Calculated properties

crystal & symmetry & functional & remark & enthalpy of mixing ΔH$_{mix}$ from the Cmmm end members KAg$_{3}$Cl$_{6}$ and KAg$_{3}$F$_{6}$ [meV atom⁻¹] \\
\hline
KAg$_{3}$ClF$_{5}$ & Pm & PET-MAD-S 1.6 (machine-learned potential) & doubtful: the cell and its end members may not have kept one structure & 15.14 \\